First-principles data

When a Ga atom (bonded to 4 O; 3.98 Å from the defect) at an O vacancy holding one H (charge +1; as H on metal; the missing O was bonded to 2 Ga and 2 Zn; nearest metals Ga at 2.2 Å, Zn at 2.4 Å, Ga at 2.4 Å, Zn at 2.6 Å and Ga at 3.5 Å) in amorphous Ga-Zn-O with Ga:Zn = 2:1 is calculated with DFT (r2SCAN) (remark: not checked against measurements; a learned potential made the glass; without the cell's charged background, about 0.2 eV higher per unit of positive charge; with the core hole its sign may differ), the initial-state Ga 1s core-level binding energy shift relative to the Ga average in the defect-free film is -0.01 eV and the ΔE_B(Ga 1s, initial state) with respect to the same site in the defect-free cell is -0.44 eV.

We ran DFT (r2SCAN) on a Ga atom (bonded to 4 O; 3.81 Å from the defect) at interstitial H (charge +1; as a hydroxyl; nearest metals Ga at 2.4 Å, In at 2.5 Å, Ga at 2.5 Å, Ga at 2.8 Å and Ga at 3.0 Å) in amorphous oxide with a metal composition of In:Ga:Zn = 2:3:1 (remark: not checked against measurements; a learned potential made the glass; includes a lasting rearrangement of the glass; without the cell's charged background, about 0.2 eV higher per unit of positive charge; with the core hole its sign may differ) and found that its initial-state Ga 1s core-level binding energy shift relative to the Ga average in the defect-free film is -0.32 eV and its ΔE_B(Ga 1s, initial state) with respect to the same site in the defect-free cell is -0.08 eV.

We ran DFT (r2SCAN) on a Ga atom (bonded to 4 O; 3.66 Å from the defect) at interstitial H (charge -1; as a hydroxyl; nearest metals Zn at 2.4 Å, Ga at 2.4 Å, Zn at 2.4 Å, Zn at 2.6 Å and Ga at 3.2 Å) in amorphous Ga-Zn-O with Ga:Zn = 1:1 (remark: not checked against measurements; a learned potential made the glass; metals trap two of the electrons; includes a lasting rearrangement of the glass; without the cell's charged background, about 0.2 eV higher per unit of positive charge; with the core hole its sign may differ) and found that its initial-state Ga 1s core-level binding energy shift relative to the Ga average in the defect-free film is -0.24 eV and its ΔE_B(Ga 1s, initial state) with respect to the same site in the defect-free cell is -0.04 eV.

We ran DFT (r2SCAN) on a Ga atom (bonded to 4 O; 3.55 Å from the defect) at an O vacancy holding one H (charge +1; as H on metal; the missing O was bonded to 1 In and 2 Ga; nearest metals Ga at 1.9 Å, Ga at 1.9 Å, In at 2.4 Å, In at 3.4 Å and Ga at 3.5 Å) in amorphous In-Ga oxide (In:Ga = 1:1) (remark: not checked against measurements; a learned potential made the glass; without the cell's charged background, about 0.2 eV higher per unit of positive charge; with the core hole its sign may differ) and found that its initial-state Ga 1s core-level binding energy shift relative to the Ga average in the defect-free film is 0.47 eV and its ΔE_B(Ga 1s, initial state) with respect to the same site in the defect-free cell is 0.04 eV.